Calculated properties

formula, space group, system, method, result
Cu2Zn3, P-3m1, -, AM05, "near-Fermi-level density of states (DOS, window half-width ≈ 0.2 eV) 0.349 states/eV per atom"
tin selenide, Fmm2, at 4 gigapascals, r²SCAN+rVV10, "near-Fermi-level density of states (DOS, window half-width ≈ 0.2 eV) 0.187 states/eV per atom; mean magnitude of the group velocity on the Fermi surface 5.928 10⁵ m/s"
L12 AlPt₃, -, under uniaxial strain of -2.25% in the [111] direction, DFT-PBEsol, "near-Fermi-level density of states (DOS, window half-width ≈ 0.2 eV) 0.641 states/eV per atom; mean magnitude of the group velocity on the Fermi surface 3.895 10⁵ m/s; E_strain 7.979 meV atom⁻¹; uniaxial stress (+ tensile, − compressive) -7.872 GPa"
GaHf₂O, R3m, -, r²SCAN+D3(BJ)-ATM, "near-Fermi-level density of states (DOS, window half-width ≈ 0.2 eV) 0.682 states/eV per atom; mean magnitude of the group velocity on the Fermi surface 2.793 10⁵ m/s"
inverse perovskite InSc₃N, -, -3% axial strain along [111] at fixed cross-section, DFT (LDA), "near-Fermi-level density of states (DOS, window half-width ≈ 0.2 eV) 0.423 states/eV per atom; E_strain 12.37 meV atom⁻¹; uniaxial stress (+ tensile, − compressive) -7.951 GPa"
Ge5Si2C, P3m1, +0.75% uniaxial strain along [11-20], DFT-HSE06, "near-Fermi-level density of states (DOS, window half-width ≈ 0.2 eV) 0.046 states/eV per atom; E_strain 0.496 meV atom⁻¹; uniaxial stress (+ tensile, − compressive) 1.101 GPa"
NiHfZrSi₃, Amm2, -, DFT (LDA), "near-Fermi-level density of states (DOS, window half-width ≈ 0.2 eV) 0.568 states/eV per atom"
In₃VZr₂, R-3m, -, DFT-PBEsol, "near-Fermi-level density of states (DOS, window half-width ≈ 0.2 eV) 0.806 states/eV per atom; degree of spin polarisation around EF -3.03 %; Hill-averaged shear modulus GH 67.68 GPa; Young's modulus E in the Hill approximation 169.0 GPa; elastic stiffness constant C11 191.3 GPa; elastic stiffness constant C12 68.34 GPa"
CoAuBi3, P21/m, -1% biaxial strain in the (001) plane, rev-vdW-DF2, "near-Fermi-level density of states (DOS, window half-width ≈ 0.2 eV) 0.599 states/eV per atom"
Rh2LiSi2, P4/mbm, -, DFT-r2SCAN, "near-Fermi-level density of states (DOS, window half-width ≈ 0.2 eV) 0.214 states/eV per atom"
Cu₂Rh, C2/m, -, DFT-HSE06, "near-Fermi-level density of states (DOS, window half-width ≈ 0.2 eV) 0.608 states/eV per atom"
ZnRuLaB₂, I-4m2, -, r²SCAN+rVV10, "near-Fermi-level density of states (DOS, window half-width ≈ 0.2 eV) 0.621 states/eV per atom"
NiHfSrAs₂, I-4m2, keeping the SrTiNiAs₂ lattice, r²SCAN+rVV10, "near-Fermi-level density of states (DOS, window half-width ≈ 0.2 eV) 0.084 states/eV per atom"
Al₂Nb, P2/m, -, MS2, "near-Fermi-level density of states (DOS, window half-width ≈ 0.2 eV) 0.468 states/eV per atom"
Ta2V3Cr, R-3m, -, DFT-PBEsol, "near-Fermi-level density of states (DOS, window half-width ≈ 0.2 eV) 0.683 states/eV per atom; Hill-averaged shear modulus GH 83.01 GPa; Young's modulus E in the Hill approximation 221.9 GPa; elastic stiffness constant C11 332.3 GPa; elastic stiffness constant C12 161.3 GPa; elastic stiffness constant C13 178.8 GPa"
LuNiGa, P-6m2, -, HSEsol, "near-Fermi-level density of states (DOS, window half-width ≈ 0.2 eV) 0.548 states/eV per atom; mean magnitude of the group velocity on the Fermi surface 5.559 10⁵ m/s"
Al₂Mo₅V, P-4m2, -, DFT-r2SCAN, "near-Fermi-level density of states (DOS, window half-width ≈ 0.2 eV) 0.325 states/eV per atom"
HfFeIrIn, F-43m, +2.4% biaxial strain in the (110) plane, DFT-PBEsol, "near-Fermi-level density of states (DOS, window half-width ≈ 0.2 eV) 0.298 states/eV per atom; mean magnitude of the group velocity on the Fermi surface 2.357 10⁵ m/s; E_strain 19.40 meV atom⁻¹; half-trace of the in-plane stress tensor (compression negative) 7.780 GPa"
Au₃Ti₂Mg, P4/mmm, -, HISS, "near-Fermi-level density of states (DOS, window half-width ≈ 0.2 eV) 0.422 states/eV per atom; degree of spin polarisation around EF 1.75 %; max. atomic spin moment ms 0.963 Bohr magnetons"
Al₂CuAg, I-4m2, -, DFT-PBEsol, "near-Fermi-level density of states (DOS, window half-width ≈ 0.2 eV) 0.353 states/eV per atom; mean magnitude of the group velocity on the Fermi surface 9.570 10⁵ m/s; free-carrier plasma energy averaged over all directions 8.052 eV; basal-plane Drude plasma energy ħω_p 8.350 eV; c-axis Drude plasma frequency 7.419 eV; bulk resistivity × MFP, directional mean 7.992 10⁻¹⁶ Ω m²"
AlGa₂AgY, I-4m2, -, PBEsol+SOC, "near-Fermi-level density of states (DOS, window half-width ≈ 0.2 eV) 0.209 states/eV per atom"
Au₂RuZr, P4/mmm, -, OFR2, "near-Fermi-level density of states (DOS, window half-width ≈ 0.2 eV) 0.178 states/eV per atom; mean magnitude of the group velocity on the Fermi surface 3.948 10⁵ m/s"
Ag₃AuLa₂, Pmm2, -, r²SCAN+SOC, "near-Fermi-level density of states (DOS, window half-width ≈ 0.2 eV) 0.756 states/eV per atom"
ZrIrAuAl, F-43m, -, PBEsol+SOC, "near-Fermi-level density of states (DOS, window half-width ≈ 0.2 eV) 0.591 states/eV per atom"